Calculated properties

| crystal | system | method | mean length of its Zr-N bonds to the surface before the kick [Å] | Bader charge on the kicked Zr atom before the kick [e] | average QTAIM charge of the N atoms directly bonded to it before the impulse [e] |
|---|---|---|---|---|---|
| clean ZrN(100) | recoil ejection of Zr from the surface, momentum imparted along the outward normal to Zr lying 0.14 Å below the uppermost atom and held to the surface by 5 Zr-N bonds, 0.84 nm² surface cell at 0 K | DFT-r2SCAN | 2.27 | 1.96 | -1.92 |